Calculated properties

With r2SCAN, we obtain for NaNbO3 [Pna21] a net magnetic moment μ of 0.00 μB/atom.
With r2SCAN, we obtain for BeMgC [P4/nmm] a net magnetic moment μ of 0.00 μB/atom.
Calculations on MnLiTe2 [Fd-3m] with r2SCAN yield a net magnetic moment μ of 1.00 μB/atom.
Calculations on Bi2La7Br6 [Fm-3m] with HSEsol yield a net magnetic moment μ of 0.00 μB/atom.